Formula & Space group & Case & Theory & Result \\
\hline
orthorhombic CuO & Cmce, No. 64 & +1.5% shear strain between [010] and [100] & r²SCAN+rVV10 & DOS within ~0.2 eV of EF 0.647 states/eV per atom; energy difference ΔE with respect to the unstrained lattice 0.202 meV atom⁻¹; shearing stress (τ) 0.287 GPa \\
trigonal Ti3Se4Te2 & P3m1, No. 156 & at 3 GPa & HSE06+D3(BJ) & DOS within ~0.2 eV of EF 0.167 states/eV per atom \\
hexagonal Zr2ScN & P63/mmc, No. 194 & - & r2SCAN & DOS within ~0.2 eV of EF 0.955 states/eV per atom \\
orthorhombic TiTaPt2AlCu3 & Pmm2, No. 25 & - & HSE06 & DOS within ~0.2 eV of EF 0.433 states/eV per atom \\
monoclinic Zr2Pd7 & C2/m, No. 12 & on the lattice of Zr2Ni7 & PBEsol & DOS within ~0.2 eV of EF 0.551 states/eV per atom \\
Ag5SnSb & P4/mmm & - & vdW-DF-cx & DOS within ~0.2 eV of EF 0.294 states/eV per atom \\
orthorhombic Sc3CuO & Cmcm, No. 63 & at 6 GPa & SOGGA & DOS within ~0.2 eV of EF 0.851 states/eV per atom \\
tetragonal Ba2CuBr6 & I4/mmm, No. 139 & - & LDA & DOS within ~0.2 eV of EF 0.318 states/eV per atom \\
orthorhombic ZrTi2S & Cmcm, No. 63 & - & PBEsol & DOS within ~0.2 eV of EF 0.686 states/eV per atom; G_VRH 85.37 GPa; Young's modulus (Voigt–Reuss–Hill average) 215.5 GPa; Poisson's ratio (Hill) 0.262; polycrystalline P-wave velocity 6.792 km/s; transverse elastic wave velocity in the polycrystal 3.858 km/s \\
tetragonal Ce2Co2SiGeH2 & P4mm, No. 99 & - & AM05 & DOS within ~0.2 eV of EF 1.401 states/eV per atom \\
orthorhombic OsRhPtNi & Pmmm, No. 47 & on the lattice of FeRhPtNi & PBEsol & DOS within ~0.2 eV of EF 1.423 states/eV per atom; average Fermi velocity 3.101 10⁵ m/s; maximum spin magnetic moment on a single atom 0.000 μB \\
hexagonal Na4SrCS & P-6m2, No. 187 & - & PBEsol & DOS within ~0.2 eV of EF 0.236 states/eV per atom \\